Computed values

| compound | system | functional | result |
|---|---|---|---|
| baddeleyite-type hafnia | (N$_{i}$ + Si$_{Hf}$) complex, charge +2, spin 1/2, about C1 symmetry, nucleus: Si with 4 O at 1.64 to 1.85 Å and 1 N at 1.78 Å, part of the defect, 1.78 Å from the atom with the most spin | PBEsol on HSE06 geometries | net spin on the atom (in its Voronoi cell) 0.009 electrons |
| 4H-silicon carbide | (O$_{C}$ + Mg$_{Si}$) complex, 4H polytype, charge +1, spin 1/2, on the hexagonal site of C and the quasi-cubic site of Si, about C1 symmetry, nucleus: Si with 4 C at 1.85 to 1.89 Å, 1.85 Å from the atom with the most spin, the higher in isotropic coupling's size of 2 such | HSE | net spin on the atom (in its Voronoi cell) 0.004 electrons; net s spin on the atom (in its PAW sphere) -0.003 electrons; net p spin on the atom (in its PAW sphere) -0.005 electrons; net d spin on the atom (in its PAW sphere) 0.010 electrons |